Computed values

Calculations on a La_As center in α-arsenic triselenide (Wyckoff position 4e, coordinated by 3 Se at 2.42 Å on average) with DD-RSH-CAM (remark: this charge state isn't settled) yield a minimum La–Se interatomic distance in charge state +2 of 2.92 Å, a La off-site displacement, q = +2 of 1.23 Å, a minimum La–Se interatomic distance in charge state 0 of 2.90 Å, a La off-site displacement, q = 0 of 0.85 Å, a minimum La–Se interatomic distance in charge state -2 of 2.94 Å and a La off-site displacement, q = -2 of 0.82 Å.
Calculations on gaseous SiCl3(NHMe) (name: trichloro(methylamino)silane) with binary-encounter-Bethe (BEB) theory on Hartree-Fock orbitals with an ωB97M-V threshold (remark: not checked against measurements) yield an ionization rate constant K_iz for Maxwellian electrons at T_e = 2 eV of 2.4e-16 m³/s, an ionization rate constant K_iz for Maxwellian electrons at T_e = 3 eV of 2.4e-15 m³/s, an ionization rate constant K_iz for Maxwellian electrons at T_e = 5 eV of 1.8e-14 m³/s and an ionization rate constant K_iz for Maxwellian electrons at T_e = 10 eV of 1e-13 m³/s.
Calculations on HF-induced splitting of Ge(SiH3)(OH)2-SiH3 (SiGe model cluster) at its Ge–Si bond with H3O⁺ as co-reactant under aqueous conditions (3 additional explicit water molecules, 1 M preassociated etchant, associative pathway) with B3LYP-D4/C-PCM (remark: this method missed its lab check; ωB97M-V's barriers for Ge and SiGe are far above those from measured etch rates) yield a ΔG at 25 °C from the lower to the upper of the two points defining the ωB97M-V barrier of 168.6 kJ/mol.
Calculations on EtCp adsorbed on Ru(10-15) with RPBE//rev-vdW-DF2 (remark: the same calculation in rev-vdW-DF2 missed its lab check) yield an E_form using CH4 gas and H2 gas as references of 6.82 eV.
Calculations on an O atom (bonded to 2 Ga and 1 Zn; 2.76 Å from the defect) at interstitial H (charge -1; as H on metal; nearest metals In at 1.8 Å, Ga at 3.0 Å, Ga at 3.0 Å, In at 3.0 Å and Zn at 3.1 Å) in amorphous InGaZnO4 of low density (4.75 g/cm³) with DFT-r2SCAN (remark: not checked against measurements; a learned potential made the glass; usually not the lowest form at this charge; without the cell's charged background, about 0.2 eV higher per unit of positive charge; with the core hole its sign may differ) yield an initial-state ΔBE(O 1s) vs. the O mean in the defect-free film of -0.08 eV and an O 1s binding energy shift in the initial-state approximation, relative to the same atom without the defect of -0.31 eV.
Calculations on an Al_i center in Al3Y intermetallic [P63/mmc, hexagonal] with DFT-r2SCAN (remark: this method missed its lab check on diffusion in compounds) yield an E_m in the basal plane of 0.15 eV, a basal-plane diffusion activation energy Q, E_f + E_m, stoichiometric composition at 300 °C of 3.48 eV, a migration barrier along c of 0.34 eV, a c-axis diffusion activation energy Q, E_f + E_m, stoichiometric composition at 300 °C of 3.67 eV and a migration energy along c, referenced to the lowest-energy metastable state on the migration path of 0.23 eV.
Calculations on the reaction O-H* + TiBr4 → O-TiBr3* + HBr on amorphous SiO2 with 4.1 OH/nm² (supercell area of 1.45 nm²) with HSE06-D3(BJ)//r2SCAN+rVV10 (remark: r2SCAN+rVV10 missed its lab check on barriers; a higher saddle may lie on the way; a lower path may exist; one patch of a glass that a learned potential made; the adsorbed and transition states count from slightly different forms of the surface; the slab has a lower form) yield an activation energy from the adsorbed state of 0.54 eV.
With r2SCAN+rVV10//rev-vdW-DF2, we obtain for CHCHCH(a) → C2H2(a) + CH(a), RhAl(110), Al/Rh termination (remark: the same calculation in rev-vdW-DF2 missed its lab check; the saddle has no imaginary mode on a rigid slab; the barrier may be too low, as DFT didn't follow the whole path) an activation energy from the adsorbed reactant of 1.29 eV.
Calculations on CH3CCH on Cu(111) with rev-vdW-DF2 (remark: this method missed its lab check) yield a ΔE_ads (negative for stable adsorption) of -1.36 eV and an E_form using CH4 gas and H2 gas as references of 3.47 eV.
With DFT-PBEsol, we obtain for Ruddlesden-Popper Ba3Hf2O7 ((001) film at +2% biaxial strain, space group Cmcm) (remark: not checked against measurements; functionals give different space groups) a wavenumber of the lowest-lying optic mode at the Brillouin-zone centre (24-atom cell, no LO–TO splitting) of 37 cm⁻¹ and a highest optic-mode wavenumber at the Brillouin-zone centre (cell of 24 atoms, LO–TO splitting omitted) of 756 cm⁻¹.
Calculations on the gas-phase reaction MoH2(EtCp)2 → Mo(EtCp)2 + H2 with PBE0-D3(BJ) (remark: not checked against measurements) yield a ΔH_298K of reaction of 110.2 kJ/mol and an entropy change on reaction at a temperature of 298 K and a pressure of 1 bar of 139 J/(mol K).
Calculations on a Va_Ru center in RuAl (ruthenium aluminide) [Pm-3m, cubic] with RPBE (remark: the same calculation in r2SCAN missed its lab check on diffusion in compounds; uses lower magnetic states in which it wasn't relaxed) yield an effective energy of formation of the defect at 300 °C, stoichiometric crystal of 1.40 eV.